{"formula": "a 2-atom Pt cluster on Si(111), with one H on each top Si atom", "case": "lowest form found, including any reaction with the surface", "xc": "r²SCAN+rVV10", "remark": "this method missed its lab check; it reacts with the surface, and a lower structure may well be missing", "binding energy per atom against isolated adatoms (positive if bound) [eV]": 0.15, "energy per atom relative to the bulk metal [eV]": 1.04}
{"formula": "a 6-atom Zn cluster on α-cristobalite SiO2(101) with 4.9 F per nm²", "case": "lowest form found, unreacted with the surface", "xc": "r²SCAN+rVV10", "remark": "this method missed its lab check; a larger cell may hold a lower, longer shape", "binding energy per atom against isolated adatoms (positive if bound) [eV]": 0.31, "energy to detach one atom as an isolated adatom [eV]": 0.32, "energy per atom relative to the bulk metal [eV]": 1.24, "binding energy per atom against free atoms (positive if bound) [eV]": 0.44, "energy to split into adsorbed clusters of 4 and 2 atoms [eV]": 0.58, "energy to split into adsorbed clusters of 3 and 3 atoms [eV]": 1.07}
{"formula": "6-atom In cluster on hydroxylated monoclinic HfO2(-111), with 2.3 terminal OH and 2.3 bridging OH per nm²", "case": "most stable cluster geometry obtained, surface reaction not included", "xc": "r²SCAN+rVV10", "remark": "this method missed its lab check", "binding energy per atom against isolated adatoms (positive if bound) [eV]": 0.38, "energy to detach one atom as an isolated adatom [eV]": 0.54, "binding energy per atom against free atoms (positive if bound) [eV]": 2.00, "energy to split into adsorbed clusters of 4 and 2 atoms [eV]": 1.06, "energy to split into adsorbed clusters of 3 and 3 atoms [eV]": 1.02}
{"formula": "5-atom Pd cluster on bare β-Si3N4(0001)", "case": "most stable cluster geometry obtained, surface reaction not included", "xc": "rev-vdW-DF2", "remark": "the same calculation in r2SCAN+rVV10 missed its lab check; the surface is metastable, as it has a lower form", "binding energy per atom against isolated adatoms (positive if bound) [eV]": -0.10, "energy to detach one atom as an isolated adatom [eV]": -0.16, "energy per atom relative to the bulk metal [eV]": 0.08, "binding energy per atom against free atoms (positive if bound) [eV]": 3.95, "energy to split into adsorbed clusters of 3 and 2 atoms [eV]": -0.63}
{"formula": "Pd_6 cluster on the clean wurtzite ZnO(10-10) surface", "case": "most stable cluster geometry obtained, surface reaction not included", "xc": "HSE06+D3(BJ)//r²SCAN+rVV10", "remark": "the same calculation in r2SCAN+rVV10 missed its lab check", "binding energy per atom against isolated adatoms (positive if bound) [eV]": 0.73, "binding energy per atom against free atoms (positive if bound) [eV]": 2.48, "energy to split into adsorbed clusters of 4 and 2 atoms [eV]": 1.34}
{"formula": "Fe_4 cluster adsorbed on Rh(111)", "case": "most stable cluster geometry obtained, surface reaction not included", "xc": "r²SCAN+rVV10", "remark": "this method missed its lab check; the slab's magnetism may be an artefact", "binding energy per atom against isolated adatoms (positive if bound) [eV]": 0.22, "energy to detach one atom as an isolated adatom [eV]": 0.37, "energy per atom relative to the bulk metal [eV]": 0.39, "binding energy per atom against free atoms (positive if bound) [eV]": 4.49, "energy to split into adsorbed clusters of 2 and 2 atoms [eV]": 0.60}
{"formula": "a 4-atom Zn cluster on bare Ge(100), with buckled dimers (p(2×2))", "case": "lowest form found, unreacted with the surface", "xc": "DFT-PBEsol", "remark": "the same calculation in r2SCAN+rVV10 missed its lab check; may include a change of the surface itself", "binding energy per atom against isolated adatoms (positive if bound) [eV]": 0.22, "energy to detach one atom as an isolated adatom [eV]": 0.12, "energy per atom relative to the bulk metal [eV]": 0.29, "binding energy per atom against free atoms (positive if bound) [eV]": 1.30, "energy to split into adsorbed clusters of 2 and 2 atoms [eV]": 0.19}
{"formula": "3-atom titanium nucleus on the clean RuO2(110) surface", "case": "best structure found, including reacted configurations", "xc": "RPBE", "remark": "the same calculation in r2SCAN+rVV10 missed its lab check; it reacts with the surface, and a lower structure may well be missing; the slab's magnetism may be an artefact", "binding energy per atom against isolated adatoms (positive if bound) [eV]": 0.84}
{"formula": "Sn3 cluster adsorbed on the bare WC(0001) surface with W termination", "case": "most stable cluster geometry obtained, surface reaction not included", "xc": "RPBE", "remark": "the same calculation in r2SCAN+rVV10 missed its lab check", "binding energy per atom against isolated adatoms (positive if bound) [eV]": 0.40, "energy to detach one atom as an isolated adatom [eV]": 0.61, "binding energy per atom against free atoms (positive if bound) [eV]": 3.81}
{"formula": "4-atom nickel nucleus on the clean TiC(100) surface", "case": "most stable cluster geometry obtained, surface reaction not included", "xc": "r²SCAN+rVV10", "remark": "this method missed its lab check", "binding energy per atom against isolated adatoms (positive if bound) [eV]": 0.69, "energy to detach one atom as an isolated adatom [eV]": 1.39, "energy per atom relative to the bulk metal [eV]": 0.90, "binding energy per atom against free atoms (positive if bound) [eV]": 3.95, "energy to split into adsorbed clusters of 2 and 2 atoms [eV]": 1.53}